{"compound": "Si0.5Ge0.5(100)-(2×1), with one H on each dimer atom", "system": "reaction B2H6 → B2H5* + H* (opening one of the surface's Si-Ge bonds), 1.22 nm² cell", "method": "optB88-vdW//r²SCAN+rVV10", "remark": "not checked against measurements; one random arrangement of the alloy", "reaction energy from the separated reactants to the adsorbed products [eV]": -0.04}
{"compound": "hydroxylated monoclinic HfO2(-111), with 2.3 terminal OH and 2.3 bridging OH per nm²", "system": "reaction O-H* + HfCl4 → O-HfCl3* + HCl at a full inhibitor layer of butanethiol (bound by BuSH + OH* → C4H9S* + H2O; 3.8 per nm²), 1.31 nm² cell, gas at 10 Pa", "method": "transition-state theory on r²SCAN+rVV10", "remark": "not checked against measurements; from a constrained structure, not a true saddle; other bonds change too; the true top may be higher; with estimated vibrations", "log10 of the net turnover frequency in s⁻¹ at 150 °C, neglecting competing reactions": -8.5, "log10 of the net turnover frequency in s⁻¹ at 250 °C, neglecting competing reactions": -7.2, "log10 of the net turnover frequency in s⁻¹ at 350 °C, neglecting competing reactions": -6.2}
{"compound": "clean TiN(100) surface", "system": "Mo(CO)6 adsorbed on a full inhibitor layer of 3-hexyne (bound by hexyne → C6H9* + ½ H2; 2.8 per nm²), 1.78 nm² cell, gas at 10 Pa", "method": "transition-state theory on optB88-vdW//r²SCAN+rVV10", "remark": "not checked against measurements; its electronic state is in doubt; with estimated vibrations", "log10 θ_mol,eq (fractional, non-reactive) at 250 °C": -7.3}
{"compound": "a-Al2O3 slab with 7.2 surface OH per nm²", "system": "MoO2Cl2 adsorbed on a full inhibitor layer of butylsilane (bound by SiH3(nBu) + H* → SiC4H11* + H2; 2.7 per nm²), 1.11 nm² cell", "method": "transition-state theory on r²SCAN+rVV10", "remark": "not checked against measurements; one patch of a glass that a learned potential made; the slab has a lower form; with estimated vibrations", "activation energy for molecular desorption from the Arrhenius equation at 400 °C [eV]": 0.76, "log10 of the prefactor of molecular desorption in s⁻¹ at 400 °C": 18.2, "log10 of the rate coefficient for molecular desorption in s⁻¹ at 250 °C": 10.8, "log10 of the rate coefficient for molecular desorption in s⁻¹ at 400 °C": 12.5}
{"compound": "Ru(0001), with a quarter layer of O in hcp hollows (2×2)", "system": "reaction Hf(NMe2)4 → C8H23HfN4* + H* (by C-H scission, on the surface's metal atoms; Hf(NMe2)4 = tetrakis(dimethylamido)hafnium) at a full inhibitor layer of (dimethylamino)trimethylsilane (bound by SiMe3(NMe2) → SiC3H9* + C2H6N*; 1.1 per nm²), less one molecule per cell,, 1.76 nm² cell, gas at 10 Pa", "method": "transition-state theory on optB88-vdW//r²SCAN+rVV10", "remark": "not checked against measurements; assumes that the H is carried off; with estimated vibrations", "log10 of the net turnover frequency in s⁻¹ at 150 °C, neglecting competing reactions": 3.6, "log10 of the net turnover frequency in s⁻¹ at 250 °C, neglecting competing reactions": 4.1, "log10 of the net turnover frequency in s⁻¹ at 350 °C, neglecting competing reactions": 4.0}
{"compound": "bare W(110)", "system": "reaction Mo(cht)(CO)3 → C10H7MoO3* + H* (by C-H scission; Mo(cht)(CO)3 = tricarbonyl(cycloheptatriene)molybdenum) at a full inhibitor layer of 3-hexyne (bound by hexyne → C6H9* + ½ H2; 3.4 per nm²), less one molecule per cell,, 1.48 nm² cell, gas at 10 Pa", "method": "transition-state theory on optB88-vdW//r²SCAN+rVV10", "remark": "not checked against measurements; from a constrained structure, not a true saddle; no path to this product was searched; other bonds change too; the top may be a constrained point on the way into the layer; with estimated vibrations", "log10 of the net turnover frequency in s⁻¹ at 150 °C, neglecting competing reactions": -10.7, "log10 of the net turnover frequency in s⁻¹ at 250 °C, neglecting competing reactions": -9.5, "log10 of the net turnover frequency in s⁻¹ at 350 °C, neglecting competing reactions": -8.6}
{"compound": "Cu(111) (clean surface)", "system": "reaction HfCp(NMe2)3 → C11H22HfN3* + H* (by C-H scission; HfCp(NMe2)3 = (cyclopentadienyl)tris(dimethylamido)hafnium) at a full inhibitor layer of butanoic acid (bound by nPrCOOH → C4H7O2* + ½ H2; 6.1 per nm²), less one molecule per cell,, 1.48 nm² cell, gas at 10 Pa", "method": "transition-state theory on r²SCAN+rVV10", "remark": "not checked against measurements; a higher saddle may lie on the way; a product has no bond to the surface, and might desorb; an unconfirmed saddle; the inhibitors move aside, over an unknown barrier; with estimated vibrations", "log10(k_rev/s⁻¹) at 250 °C": -0.3}
{"compound": "hydroxylated (0001) surface of wurtzite ZnO with 5.6 bridging OH groups per nm²", "system": "reaction HfCl4 → HfCl3* + Cl* at a full inhibitor layer of butanethiol (bound by BuSH + OH* → C4H9S* + H2O; 5.5 per nm²), 1.44 nm² cell", "method": "optB88-vdW//r²SCAN+rVV10", "remark": "not checked against measurements; a higher saddle may lie on the way; an unconfirmed saddle; other bonds change too; the polar slab has an unscreened field", "TS energy relative to separated reactants [eV]": 2.09, "activation barrier relative to the adsorbed state [eV]": 2.54}